Simulation summary

Within r2SCAN+rVV10//rev-vdW-DF2, SiH$_{2}$OCH$_{3}$(ads) on HfSi(210) (Si-term., b < c < a) (remark: the same calculation in rev-vdW-DF2 missed its lab check) is found to have a formation energy ΔE$_{f}$ with respect to gaseous CH$_{4}$, H$_{2}$O, SiH$_{4}$ and H$_{2}$ of -1.05 eV.

Within r2SCAN, interstitial O near the interface of SiO2 on the polar faces of Al0.25Ga0.75N (2.4 Å into the Al0.25Ga0.75N from interface 2, the N face, (000-1), of Al0.25Ga0.75N against SiO2, bonded to 2 Al + 2 Ga at charge +2, bonded to 2 Al + 1 Ga at charge -2, Fermi level at the VBM of Al0.25Ga0.75N, against O2 molecules) (remark: one site in one model; includes a wider rearrangement of the stack; the defect moves or rebonds away from this site; not checked against measurements) is found to have a ΔE$_{f}$, charge state +2 of -1.65 eV.

Within r2SCAN+rVV10//rev-vdW-DF2, CHCHCH adsorbed on the (010) surface of NiSi with mixed Ni/Si termination (lattice parameters b < a < c) (remark: the same calculation in rev-vdW-DF2 missed its lab check) is found to have a formation energy ΔE$_{f}$ with respect to gaseous CH$_{4}$ and H$_{2}$ of 2.87 eV.

CH$_{3}$C(C)NH adsorbed on the Pt(111) surface was studied in optB88-vdW//rev-vdW-DF2 (remark: the same calculation in rev-vdW-DF2 missed its lab check), where its formation energy relative to CH$_{4}$(g), NH$_{3}$(g) and H$_{2}$(g) equals 2.95 eV.

Within r2SCAN+rVV10//rev-vdW-DF2, SiH$_{2}$I adsorbed on Si-terminated IrSi(011) (b < a < c) precovered with 5.1 F nm⁻² (1.57 nm² cell) (remark: the same calculation in rev-vdW-DF2 missed its lab check on clean surfaces; a bond is so stretched that an adsorbate may be little more than its pieces; an adsorbed state may be short-lived) is found to have a formation energy relative to SiH$_{4}$(g), HI(g) and H$_{2}$(g) of -3.18 eV.

adsorbed cyclo-CH$_{2}$CH$_{2}$CH$_{2}$CH$_{2}$CH$_{2}$CH$_{2}$CH$_{2}$CH on the (100) surface of rhodium was studied in RPBE//rev-vdW-DF2 (remark: the same calculation in rev-vdW-DF2 missed its lab check), where its formation energy ΔE$_{f}$ with respect to gaseous CH$_{4}$ and H$_{2}$ equals 7.86 eV.

Within optB88-vdW//rev-vdW-DF2, CH3CH2O adsorbed on Ru(0001) precovered with 2.9 CH2CHCH2 per nm² (1.02 nm² cell) (remark: the same calculation in rev-vdW-DF2 missed its lab check on clean surfaces) is found to have a formation energy relative to CH$_{4}$(g), H$_{2}$O(g) and H$_{2}$(g) of 0.76 eV and an adsorption energy difference from the bare surface (positive if weaker) of 0.14 eV.

amorphous InGaZnO$_{4}$ containing one interstitial N$_{2}$ molecule (at a site beside a void where it rests at charge 0 as an N2 molecule, with N bonded to no metal, and N bonded to no metal, Fermi level at the conduction band minimum, against N2 gas) was studied in HISS (remark: a learned potential made the glass; not checked against measurements; without dispersion; one site in one model; includes a lasting rearrangement of the glass), where its ΔE$_{f}$ (charge 0) equals 1.25 eV.

CH$_{2}$CH$_{2}$OH adsorbed on Mo(110) already carrying 3.6 PF$_{3}$ adsorbates per square nanometre (1.12 nm² cell) was studied in rev-vdW-DF2 (remark: this method missed its lab check on clean surfaces), where its formation energy relative to CH$_{4}$(g), H$_{2}$O(g) and H$_{2}$(g) equals 0.52 eV and its adsorption energy difference from the bare surface (positive if weaker) equals -0.37 eV.

Ti(N(CH3)2)2Cl adsorbed on Si/Ti-terminated C54-TiSi2(131) (axes a < b < c) was studied in rev-vdW-DF2 (remark: this method missed its lab check), where its E$_{f}$ [Ti(s)/CH$_{4}$(g)/NH$_{3}$(g)/HCl(g)/H$_{2}$(g) references] equals -2.15 eV.

Zn_i near the amorphous SiO$_{2}$/amorphous InGaZnO$_{4}$ interface, model 2 (0.7 Å into the amorphous SiO2 from interface 1, bonded to 4 O at charge +2, bonded to 4 O at charge 0, Fermi level at the VBM of amorphous InGaZnO4, against hcp Zn) was studied in HISS (remark: one site in one model; a hybrid's energy for a metal is a doubtful reference; not checked against measurements), where its ΔE$_{f}$, charge state +1 equals -2.60 eV.

Within HSE06, interstitially incorporated H close to where an amorphous Al$_{2}$O$_{3}$ film meets bixbyite-phase In$_{2}$O$_{3}$(001) (0.6 Å into the amorphous Al2O3 from interface 2, bonded to 1 O at charge +1, bonded to 2 Al at charge -1, Fermi level at the VBM of bixbyite In2O3, against H2 molecules) (remark: one site in one model; its depth differs with its charge; not checked against measurements) is found to have a ΔE$_{f}$, charge state -1 of 4.63 eV.

Within r2SCAN+rVV10//rev-vdW-DF2, a single Ir atom adsorbed on Ir(111) with 5.8 preadsorbed N atoms per nm² (1.03 nm² cell) (remark: the same calculation in rev-vdW-DF2 missed its lab check on clean surfaces) is found to have a formation energy referenced to solid Ir of 2.05 eV and an adsorption energy difference from the bare surface (positive if weaker) of 0.11 eV.

SiCl at Ni-terminated Ni$_{2}$Si(100) (δ phase, b < a < c axis convention) precovered by 15.3 Si per nm² (1.05 nm² cell) was studied in r2SCAN+rVV10//rev-vdW-DF2 (remark: the same calculation in rev-vdW-DF2 missed its lab check on clean surfaces; the surface itself rearranges), where its formation energy relative to SiH$_{4}$(g), HCl(g) and H$_{2}$(g) equals -1.00 eV and its adsorption energy difference from the bare surface (positive if weaker) equals 0.71 eV.

AlI(N(CH$_{3}$)$_{2}$)3(ads) on Al-terminated ZrAl$_{3}$(110) in the D0₂₃ structure was studied in RPBE//rev-vdW-DF2 (remark: the same calculation in rev-vdW-DF2 missed its lab check), where its E$_{f}$ [Al(s)/CH$_{4}$(g)/NH$_{3}$(g)/HI(g)/H$_{2}$(g) references] equals 4.22 eV.

Within r2SCAN+rVV10//rev-vdW-DF2, Pt(PF$_{3}$)/PtSi(011) (b < a < c setting, Si-terminated) with 10.1 Si/nm² preadsorbed (1.58 nm² cell) (remark: the same calculation in rev-vdW-DF2 missed its lab check on clean surfaces) is found to have a formation energy ΔE$_{f}$ with respect to solid platinum and gaseous HF, PH$_{3}$ and H$_{2}$ of -4.02 eV and an adsorption energy difference from the bare surface (positive if weaker) of -0.81 eV.

interstitial H near the Al$_{2}$O$_{3}$/InAs(001) interface, the InAs being In-terminated (2.0 Å into the InAs from interface 2, the lower cation-terminated (001) face of InAs against Al2O3, bonded to 1 As at charge +1, bonded to 1 In at charge -1, Fermi level at the VBM of InAs, against H2 molecules) was studied in HISS (remark: one site in one model; not checked against measurements), where its ΔE$_{f}$, charge state 0 equals 0.90 eV and its ΔE$_{f}$, charge state -1 equals 1.41 eV.

an H interstitial near where Al$_{2}$SiO$_{5}$ meets the (0001) face of GaN (3.3 Å into the amorphous Al2SiO5 from interface 2, the N face, (000-1), of GaN against Al2SiO5, bonded to 1 O at charge +1, bonded to 2 Al at charge -1, Fermi level at the VBM of GaN, against H2 molecules) was studied in r2SCAN (remark: one site in one model; includes a wider rearrangement of the stack; not converged with the cell's size; not checked against measurements), where its ΔE$_{f}$, charge state -1 equals 2.69 eV.